Crystal, Symmetry, System, Method, Remark, Result
rhombohedral Pb2HfZrO6, R3m, "neutral point defect V_Pb (site 2 of 2), simulation box of 30 atoms", PBEsol, "doubtful: the moment doesn't fit the electron count, so bands are partly filled on this k-mesh", cell spin magnetic moment 1.807 Bohr magnetons; largest on-site spin moment 0.215 Bohr magnetons
monoclinic Na2Zn2O3, P21/c, "neutral point defect V_Zn, simulation box of 28 atoms", PBEsol, -, cell spin magnetic moment 1.945 Bohr magnetons; largest on-site spin moment 0.226 Bohr magnetons
hexagonal CaCuP, P63/mmc, -, PBEsol, "doubtful: the average over energy may be far from the value at the Fermi level itself, and can even change the other way", density of electronic states g(E) within roughly 0.4 eV on either side of the Fermi level 0.216 states/eV per atom
monoclinic WMoSe4, C2/m, "vanadium-on-molybdenum substitution, 1/4 substitution", MACE-MPA-0+D3(BJ) (machine-learned potential), -, substitution energy E_sub 0.2 eV